formula, space group, system, theory, remark, result
orthorhombic KGeO5P, "Pna2_1, orthorhombic", "Ga incorporated on the Ge sublattice (GaGe), crystallographic site 4a located at 0.13, 0.5, 0.56", r2SCAN with HSE06 band edges, -, charge-state transition level (0/1+) referenced to the VBM 1.03 eV; charge-state transition level (0/1+) under the CBM 4.61 eV; charge-state transition level (1−/0) referenced to the VBM 1.50 eV; charge-state transition level (1−/0) under the CBM 4.14 eV
orthorhombic HfO2, "Pca2_1, orthorhombic", Sc-Mg pair (ScHf–MgHf), DFT-r2SCAN, -, binding energy for (Mg_Hf–Sc_Hf)^3- formed from Mg_Hf^2- + Sc_Hf^1- (energy cost of separating the pair) -0.28 eV
monoclinic ZrO2, P21/c, Cl on O's site next to Si on Zr's site, DFT-HSE06, -, binding energy for (Cl_O–Si_Zr)^1+ formed from Cl_O^1+ + Si_Zr^0 (energy cost of separating the pair) 1.51 eV
monoclinic ZnAs2O4, "P2_1/c, monoclinic", "Ge incorporated on the As sublattice (GeAs), site multiplicity 4, Wyckoff letter e, coordinates 0.01 0.73 0.09", r2SCAN+rVV10 with HSE06 band edges, -, "ZPL (e⁻ capture at q = 0) 2.80 eV; structural relaxation energy after a defect of charge 0 captures an electron 0.90 eV; average vibrational quantum for electron capture by a centre of charge 0 66 meV; S (Huang–Rhys, lower bound) for e⁻ capture at q = 0 13.7; classical activation energy for non-radiative electron capture by a centre of charge 0 1.00 eV; free-to-bound emission peak (radiative electron capture, initial q = 0) 1.90 eV"
monoclinic MgSrP3O2N5, "P2_1/c, monoclinic", Mg vacancy (VMg), r2SCAN with HSE06 band edges, further charges may be stable, "ZPL (e⁻ capture at q = -1) 4.06 eV; structural relaxation energy after a defect of charge -1 captures an electron 0.88 eV; average vibrational quantum for electron capture by a centre of charge -1 98 meV; S (Huang–Rhys, lower bound) for e⁻ capture at q = -1 8.9; classical activation energy for non-radiative electron capture by a centre of charge -1 2.90 eV; free-to-bound emission peak (radiative electron capture, initial q = -1) 3.19 eV"
LaMo6Se8, R-3, "(11-20) surface, ending in half a plane of Se over half a plane of Se and Mo", DFT-r2SCAN, -, surface energy per unit area 0.48 J m⁻²
Cr3AlB4, Pmmm, "(010) surface, ending in CrAlB2 over Cr2B2 and, on the other side, ending in Cr2B2 over CrAlB2", DFT-r2SCAN, -, avg. surface energy γs 3.14 J m⁻²; directionally averaged mean tensile surface stress f 3.2 N/m
tetragonal BiAl2Sb, "I-42d, tetragonal", Si incorporated on the Al sublattice (SiAl), DFT-HSE06, further charges may be stable, charge-state transition level (1−/1+) referenced to the VBM 1.21 eV; charge-state transition level (1−/1+) under the CBM 0.05 eV